Crystal	Symmetry	Case	Theory	Result	experiment
ordered Cs₁.₅Rb₁.₅Bi	P3m1, no. 156	(0001) plane strained biaxially by +1.6%	PET-OMAD-S (machine-learned potential)	strain energy 1.878 meV per atom; mean in-plane stress (negative in compression) 0.343 GPa	-
MgNi₂Ga	Fm3̄m, no. 225	-	r²SCAN+rVV10	volume per atom 12.4 Å³ per atom	-
GdGa₂Sb	P4/mmm, no. 123	-	DFT (r2SCAN)	ΔH_f -0.51 eV atom⁻¹	-
CBr4	I-42m	at 2 GPa	HSE06+BSE	binding energy of the first direct exciton 1.355 eV; index of refraction n at a wavelength of 589 nm accounting for electron-hole attraction 2.096	CBr4 (monoclinic, C2/c) at ambient pressure: refractive index = 1.71 (at 589 nm, least principal value)